1. tetragonal B$_{4}$Co$_{4}$LaY [P4/mmm]: r²SCAN mean interband ε2 from 800 to 2500 nm 28